GaAl2AsSb2 (space group I-4m2), (100) surface, 6.4 Å film by HSE06 -> computed E_g^dir 1.001 eV
Na3AuCo4O8 (space group Imm2) by HSE06 -> formation energy -1.33 eV per atom
Be2MgP2 (space group P-3m1, no. 164), (11-20) surface, 9.1 Å film by WC (remark: doubtful: it includes the strain energy of another functional's geometry) -> surface energy σ 1.17 J/m^2
Al3NiSr3Ge2 (space group P31m, no. 157), neutral Al interstitial (Al_i), 27-atom cell, from the pure elements by AM05 (remark: doubtful: it includes the strain energy of another functional's geometry) -> energy of formation 0.49 eV
Ti2ZrHfN4 (space group P4/mmm, no. 123) by MS2 -> electronic DOS in a window of about ±0.4 eV centered on the Fermi energy 0.429 states/eV per atom
Cu3Al2Mo (space group C2, no. 5) by HISS (remark: doubtful: the cell and its end members may not have kept one structure) -> ΔE_mix vs. R32 MoAl5 and R32 MoCu5 11.24 meV per atom
ZnMg2CaN (space group P4/mmm, no. 123) by r2SCAN -> formation energy -0.41 eV per atom
HfTiMoNi (space group P4mm) by PET-OMat-S (machine-learned potential) -> second-order elastic constant C44 33.99 GPa, Hill-averaged Poisson ratio 0.365, polycrystalline longitudinal elastic wave velocity v_l 4.652 km/s, v_t (polycrystal) 2.146 km/s, Θ_D (elastic) 285.8 K
ordered Sn0.5Ge1.5O3 (space group R3, no. 146) by r2SCANh -> computed E_gap 3.88 eV
Al2CuNiCo (space group P3m1, no. 156), neutral Co interstitial (Co_i), 30-atom cell, from the pure elements by PBEsol -> energy of formation -1.33 eV
InAg2Mg (space group Fm-3m, no. 225), (110) surface, 9.4 Å film by r2SCAN -> surface energy σ 0.76 J/m^2
Li5NaO6 (space group R32, no. 155) by OFR2 -> harmonic mean of the directional hole effective masses 1.980 m_e
Bi2In6Co (space group P-62m, no. 189), (10-10) surface, 13.8 Å film by HSE06 -> computed E_gap 0.00 eV
monostrontium ruthenate (space group Imma, no. 74) by SCAN (remark: doubtful) -> formation energy -2.04 eV per atom
Nb3TiC2N2 (space group R3m, no. 160), neutral interstitial H atom (H_i), 32-atom cell by r2SCAN -> largest displacement magnitude among host-lattice atoms 0.143 Å
tetragonal spinel V2ZnO4, As replacing Zn (As_Zn), 1 in 4 by HSEsol (remark: not the ground state) -> electronic DOS in a window of about ±0.4 eV centered on the Fermi energy 0.000 states/eV per atom, net spin magnetization integrated over the cell 17 Bohr magnetons, largest single-site spin moment (m_max) 1.899 Bohr magnetons
Y4PtAl3 (space group Pmm2), neutral Y vacancy (next to 6 Al and 1 Pt), 32-atom cell, from the pure elements by r2SCAN+SOC (remark: doubtful: it includes the strain energy of another functional's geometry) -> energy of formation 2.84 eV
SnCoRhTi (space group F-43m, no. 216) by PBEsol (remark: not the ground state) -> formation energy -0.53 eV per atom
K4Cu2SbBi (space group Amm2, no. 38) by HSE06 -> computed max. energy gap near E_F 1.411 eV, computed energy of the lowest unoccupied state relative to the highest occupied state 1.411 eV
rubidium monouranate (space group I4/mmm, no. 139), neutral Rb vacancy (V_Rb), 35-atom cell by PBEsol -> average displacement of first-nearest-neighbor atoms away from the defect site 0.080 Å, largest displacement magnitude among host-lattice atoms 0.126 Å
Al4Ni3Pt (space group I4/mmm, no. 139), (100) surface, 8.2 Å film by r2SCAN -> avg. NN distance r_NN 2.452 Å, slab thickness between the outermost nuclei 6.331 Å, minimum nearest-neighbour distance 2.367 Å
SnTi2O6 (space group P-31m, no. 162) by PBE0 -> computed max. energy gap near E_F 4.225 eV, computed energy of the lowest unoccupied state relative to the highest occupied state 4.225 eV
Al2Si2TeSe (space group P2/m, no. 10) by rev-vdW-DF2 -> bulk modulus B_0 34 GPa
Be2CaN2 (space group I4/mcm, no. 140) by LDA (remark: doubtful: it includes the strain energy of another functional's geometry) -> formation energy -1.34 eV per atom